Calculated properties

SrZnF4(001)/MgAs4(101) junction / r2SCAN+rVV10 / work of separation: 0.769 J/m² / d_min (film–substrate): 1.89 Å / interfacial dipole shift: -0.234 eV
In0.3125Ga0.6875P/AlAs0.9375P0.0625 on GaAs(001) / HSE06 + spin-orbit coupling / conduction band offset (AlAs0.9375P0.0625 relative to In0.3125Ga0.6875P): -0.147 eV / valence band offset (In0.3125Ga0.6875P relative to AlAs0.9375P0.0625): 0.174 eV / computed band gap of In0.3125Ga0.6875P: 1.96 eV / computed band gap of AlAs0.9375P0.0625: 1.99 eV
Cu3Au on top of a-HfO2 / r²SCAN (remark: a learned potential made the glass; this method failed a lab check: effective work function on HfO₂) / effective workfunction Φ_eff: 4.22 eV
rhombohedral MoS2(0001) with a WS2(0001) overlayer / r2SCAN+rVV10 with HSE06 band edges / valence band offset (WS2 relative to MoS2): 0.233 eV / conduction band offset (WS2 relative to MoS2): 0.326 eV
P-3m1 Cs2PtC2(10-10) on F-43m ZnTe(100) / r2SCAN+rVV10 / work of separation: 0.208 J/m² / d_min (film–substrate): 3.68 Å / interfacial dipole shift: -2.42 eV
R32 Ni3S2(01-12) on Pm-3m CsCl(110) / r2SCAN+rVV10 / d_min (film–substrate): 2.31 Å / interfacial dipole shift: 2.59 eV
Li(100)/Nb5Si3(100) junction / r2SCAN+rVV10 / work of separation: 2.21 J/m² / d_min (film–substrate): 2.64 Å / Φ(Li) − Φ(Nb5Si3): -1.40 eV
β-In0.5Ga1.5O3/β-AlIn0.5Ga0.5O3 on β-In0.5Ga1.5O3(−201) / a dielectric-dependent hybrid + spin-orbit coupling / conduction band offset (β-AlIn0.5Ga0.5O3 relative to β-In0.5Ga1.5O3): 0.453 eV / computed band gap of β-In0.5Ga1.5O3: 4.42 eV / computed band gap of β-AlIn0.5Ga0.5O3: 5.04 eV
β-Al0.75In0.5Ga0.75O3/β-Al1.25In0.5Ga0.25O3 heterojunction, coherently strained to (010)-oriented β-Ga2O3 / a dielectric-dependent hybrid + spin-orbit coupling / conduction band offset (β-Al1.25In0.5Ga0.25O3 relative to β-Al0.75In0.5Ga0.75O3): 0.449 eV / computed band gap of β-Al0.75In0.5Ga0.75O3: 4.96 eV / computed band gap of β-Al1.25In0.5Ga0.25O3: 5.59 eV
Mg2ZnO3 (001) surface in Immm, orthorhombic / r²SCAN / surface energy γ: 1.01 J/m²
Bi3Au on top of a-Al2O3 / r²SCAN (remark: a learned potential made the glass) / work function Φ of the detached electrode: 4.11 eV / unrelaxed W_sep: 0.215 J/m²
NaYS2(10-14) with a BaO(100) overlayer / r2SCAN+rVV10 with HSE06 band edges / valence band offset (BaO relative to NaYS2): -1.25 eV / conduction band offset (BaO relative to NaYS2): -1.20 eV
In0.0625Al0.1875Ga0.75N/In0.1875Ga0.8125N heterojunction, coherently strained to (0001)-oriented GaN / HSE06 + spin-orbit coupling / conduction band offset (In0.1875Ga0.8125N relative to In0.0625Al0.1875Ga0.75N): -0.598 eV / computed band gap of In0.0625Al0.1875Ga0.75N: 3.31 eV / computed band gap of In0.1875Ga0.8125N: 2.39 eV
Cu2SnS3(010) with an Al(110) overlayer / r2SCAN+rVV10 with HSE06 band edges (remark: this method failed a lab check: a barrier's change between two metals on one substrate) / barrier height ΦBn: 0.0263 eV / barrier height ΦBp: 0.576 eV
CdTe(100)/Y2Ge2O7(001) junction / r2SCAN+rVV10 / d_min (film–substrate): 2.19 Å
RbIO3(11-20) with an Y2O3(110) overlayer, lattice match 2 / r2SCAN+rVV10 with HSE06 band edges / valence band offset (Y2O3 relative to RbIO3): -0.353 eV / conduction band offset (Y2O3 relative to RbIO3): 1.74 eV
GaAs/In0.25Al0.6875Ga0.0625As0.875P0.125 heterojunction, coherently strained to (001)-oriented GaAs / HSE06 + spin-orbit coupling / conduction band offset (In0.25Al0.6875Ga0.0625As0.875P0.125 relative to GaAs): 0.196 eV / valence band offset (GaAs relative to In0.25Al0.6875Ga0.0625As0.875P0.125): 0.345 eV / computed band gap of GaAs: 1.30 eV / computed band gap of In0.25Al0.6875Ga0.0625As0.875P0.125: 1.85 eV
La2CdO4 in Pnma / r2SCAN, harmonic / frequency of the lowest-lying optic mode at the Brillouin-zone centre (r²SCAN, imaginary taken as negative): 41 1/cm / highest Γ-point phonon frequency without LO-TO splitting (r2SCAN): 616 1/cm / DFT (r2SCAN) frequency of the lowest-lying period-doubling lattice mode (imaginary taken as negative): 26 1/cm / frequency of the leading phonon instability in r²SCAN (negative, 0 if no mode is unstable): 0 1/cm / highest r2SCAN phonon frequency: 633 1/cm / centre of gravity of the r²SCAN vibrational density of states: 254 1/cm
Re(10-10)/orthorhombic perovskite BaTiO3(100) junction / r2SCAN+rVV10 / d_min (film–substrate): 2.03 Å / interfacial dipole shift: 0.402 eV
Ba2TaO4 in I4/mmm / r²SCAN / cell volume per atom: 16.0 Å3/atom
Co3Y on top of a-SiO2 / r²SCAN (remark: a learned potential made the glass) / effective workfunction Φ_eff: 3.30 eV / work function Φ of the detached electrode: 2.81 eV / unrelaxed W_sep: 2.28 J/m²
Ti2AlN(0001)/RbCaF3(110) junction / r2SCAN+rVV10 / d_min (film–substrate): 2.12 Å / interfacial dipole shift: 2.40 eV
Al0.125Ga0.875N/In0.125Al0.375Ga0.5N heterojunction, coherently strained to (0001)-oriented GaN / HSE06 + spin-orbit coupling / conduction band offset (In0.125Al0.375Ga0.5N relative to Al0.125Ga0.875N): -0.102 eV / computed band gap of Al0.125Ga0.875N: 3.47 eV
RuAl(100)/InSe(0001) [P-6m2] junction / r2SCAN+rVV10 / d_min (film–substrate): 2.43 Å / interfacial dipole shift: -0.602 eV
TbMg(111)/Ru(0001) junction / r2SCAN+rVV10 / work of separation: 3.36 J/m² / d_min (film–substrate): 2.68 Å / Φ(TbMg) − Φ(Ru): -2.36 eV
β-AlIn0.5Ga0.5O3/β-Al0.75Ga1.25O3 heterojunction, coherently strained to (010)-oriented β-Al0.5Ga1.5O3 / a dielectric-dependent hybrid + spin-orbit coupling (remark: this method failed a lab check: barrier for holes) / valence band offset (β-AlIn0.5Ga0.5O3 relative to β-Al0.75Ga1.25O3): -0.0992 eV
P63/m Nb3Se4(10-10) on Im-3m Na(110) / r2SCAN+rVV10 / work of separation: 1.17 J/m² / d_min (film–substrate): 2.85 Å / Φ(Nb3Se4) − Φ(Na): 2.06 eV
ScTaN2 in P63/mmc, hexagonal, partner: Cu(111), face: (1 1 0) / r²SCAN / adhesion work on the Cu(111) surface (r2SCAN meta-GGA): 2.09 J/m² / r2SCAN wetting ratio with Cu(111): 0.67 / interfacial energy with Cu(111) (r2SCAN): 2.54 J/m²
Nb(110)/Er(10-11) junction / r2SCAN+rVV10 / work of separation: 2.96 J/m² / d_min (film–substrate): 2.94 Å / Φ(Nb) − Φ(Er): 1.40 eV
P4/nmm CaHBr(001) on Fm-3m CdO(100) / r2SCAN+rVV10 / work of separation: 0.342 J/m² / d_min (film–substrate): 3.24 Å / interfacial dipole shift: -0.284 eV
C2/m MgV2O6(001) on R-3c FeBO3(10-14) / r2SCAN+rVV10 with HSE06 band edges / valence band offset (MgV2O6 relative to FeBO3): -0.465 eV / conduction band offset (MgV2O6 relative to FeBO3): -0.216 eV
Ni6GaTe2 in I4mm, tetragonal / r²SCAN / cell volume per atom: 14.4 Å3/atom